Calculated properties

| crystal | system | theory | remark | result |
|---|---|---|---|---|
| gaseous butylphosphonic acid (BuPO3H2) | C atom (bonded to 2 H and 2 C; C-C 1.52 to 1.53 Å), isolated molecule | HSE06 ΔSCF on r2SCAN+rVV10 geometries | - | carbon 1s ionisation energy referred to the vacuum level and calibrated against one measured line 290.82 eV; C 1s BE shift from C with 4 bonded H neighbors in CH₄ vapor -0.02 eV |
| (101)-oriented α-cristobalite SiO₂ with a single-silanol surface concentration of 4.9 × 10¹⁴ cm⁻² | C atom (bonded to 2 H, and to O and Si of the surface) of intact adsorbed CH2, adsorbed at a surface density of 0.61 × 10¹⁴ per cm² | HSE06 ΔSCF on r2SCAN+rVV10 geometries | its lab check passed, but had no case like this; at best metastable, as a reacted form is lower | carbon 1s ionisation energy referred to the adsorbate-free surface's vacuum level after calibration against a single measured line 291.47 eV |